zinc blende CdTe (F-43m, cubic)
functional: RPBE
bulk modulus: 31 GPa
lab value: bulk modulus = 42.4 GPa (zincblende)

KH2P (P2_1/m, monoclinic)
functional: DFT-PBE
bulk modulus: 11 GPa

AlIn3Sb2As2 (Cmm2)
functional: DFT-PBEsol
bulk modulus: 50 GPa

MoTi3N2 (Imm2, orthorhombic)
functional: PET-MAD-S 1.6 (machine-learned potential)
bulk modulus: 206 GPa

GaAlIn3P5 (Cm, monoclinic)
functional: GFN1-xTB (tight binding)
bulk modulus: 70 GPa

TaNb4C2N3 (Pm, monoclinic)
functional: PET-MAD-S 1.6 (machine-learned potential)
bulk modulus: 262 GPa

Pd2SnGe (Pmn21)
functional: SevenNet-0 (machine-learned potential)
bulk modulus: 104 GPa

wurtzite SiGe (P63mc)
functional: DFT-PBEsol
bulk modulus: 81 GPa

AlRhRuTi (P4mm, tetragonal)
functional: DFT (r2SCAN)
remark: doubtful: differences from other cells or methods may come from unequal k-meshes, smearings or other settings
bulk modulus: 220 GPa

ZrHfN2 (P4/mmm, tetragonal)
functional: DFT-PBE
bulk modulus: 260 GPa

Al2CuAgO4 (P-6m2, hexagonal)
functional: DFT-PBE
bulk modulus: 161 GPa

Se (Pm-3m)
functional: r²SCAN+D4
bulk modulus: 80 GPa
lab value: Se (P3121): bulk modulus = 9.097 GPa

In2AlScO6 (R3, rhombohedral)
functional: SevenNet-l3i5+D3(BJ) (machine-learned potential)
bulk modulus: 177 GPa

RuCoSi (P-62m)
functional: PET-OMat-S (machine-learned potential)
bulk modulus: 214 GPa

Ge5Si7 (P3m1, trigonal)
functional: MACE-MPA-0 (machine-learned potential)
bulk modulus: 82 GPa

Ga6In2TeSe7 (P3m1, trigonal)
functional: MACE-MPA-0+D3(BJ) (machine-learned potential)
bulk modulus: 31 GPa